ωB97M-V//ωB97X-D3(BJ) predicts that dissociative ionization of gaseous AlH(OH) by electron impact to give AlH + OH⁺ + 2 e⁻ (remark: not checked against measurements) has a 0 K thermochemical threshold energy of 16.84 eV.
B2GP-PLYP-D3(BJ)//ωB97X-D3(BJ) gives the gas-phase dissociative electron attachment e⁻ + VOCl2 → VCl2⁻ + O (remark: not checked against measurements) a 0 K thermochemical threshold energy of 4.62 eV.